AgGa5S8(001) surface in P-42m; r2SCAN; E_vac − E_VBM 5.47 eV
Li2SiSe3 in Cmc21, (100) surface; r²SCAN+D4; E_vac − E_VBM 5.88 eV
Ca2V3O8(31-1) surface in C2/m; r2SCAN; E_vac − E_VBM 4.39 eV
CaNi(CO3)2(10-14) surface in R-3; r²SCAN+U; E_vac − E_VBM 6.30 eV
LaLu(PO4)2(100) surface in I-4m2; r2SCAN; E_vac − E_VBM 7.31 eV
Gd(CN2)F(010) surface in Cmcm; r2SCAN; E_vac − E_VBM 6.49 eV
B1 CaTe(100) surface; r2SCAN; E_vac − E_VBM 4.85 eV
Ba3CdO4 in R-3c, (0001) surface; r2SCAN; E_vac − E_VBM 3.12 eV
TbFeO3(2-1-13) surface in R-3; r²SCAN+U (remark: 4f levels left out); E_vac − E_VBM 5.05 eV
Sc2V3O8(31-1) surface in C2/m; r2SCAN; E_vac − E_VBM 4.42 eV
Mg2Ga2Se4S(0001) surface in P-3m1; r²SCAN+rVV10; E_vac − E_VBM 5.30 eV
K2Zn6O7(100) surface in P4_2/mnm; r2SCAN; E_vac − E_VBM 5.14 eV
Mg2In2Se4S(0001) surface in P-3m1; r2SCAN; E_vac − E_VBM 5.57 eV
GdSF(001) surface in P4/nmm; r2SCAN; E_vac − E_VBM 6.87 eV
wurtzite GaP in P63mc, (10-10) surface; r2SCAN; E_vac − E_VBM 5.42 eV [experiment: GaP (F-43m): ionisation energy 6.01 eV]
Ag2HgGeS4(100) surface in Pna2_1; r2SCAN; E_vac − E_VBM 5.90 eV
ZrGe4O10(-112) surface in P-1; r2SCAN; E_vac − E_VBM 7.41 eV
scheelite SrWO4(001) surface in I4_1/a; r2SCAN; E_vac − E_VBM 7.52 eV
BaMgCrF7(10-2) surface in P2_1/c; r²SCAN+U; E_vac − E_VBM 6.78 eV
Hf2(CN2)N2(01-11) surface in P-3m1; r2SCAN; E_vac − E_VBM 5.74 eV
Na3MoN3(010) surface in Cc; r2SCAN; E_vac − E_VBM 2.28 eV
Pb4SnS5 in I4/mmm, (112) surface; r2SCAN; E_vac − E_VBM 4.53 eV
defect chalcopyrite ZnAl2Se4(100) surface; r²SCAN+rVV10; E_vac − E_VBM 6.12 eV
cubic Cs2AgSbBr6(111) surface; r²SCAN+rVV10; E_vac − E_VBM 5.40 eV
Mg2Mn(PO4)2(011) surface in P2_1/c; r²SCAN+U; E_vac − E_VBM 6.26 eV
HgGa4Sb4Te in R3m, (11-20) surface; r²SCAN+rVV10; E_vac − E_VBM 4.84 eV
Li2O(111) surface in Fm-3m; r2SCAN; E_vac − E_VBM 4.10 eV
BaPbCl2F2(001) surface in P4/nmm; r²SCAN+rVV10; E_vac − E_VBM 7.38 eV
NaSbI4(100) surface in C2/m; r²SCAN+rVV10; E_vac − E_VBM 6.46 eV
InNbO3 in R-3, (0001) surface; r2SCAN; E_vac − E_VBM 4.65 eV
B1 PbSe(100) surface; r²SCAN+rVV10; E_vac − E_VBM 4.59 eV
Hg2ZnSe3(010) surface in Imm2; r²SCAN+rVV10; E_vac − E_VBM 5.66 eV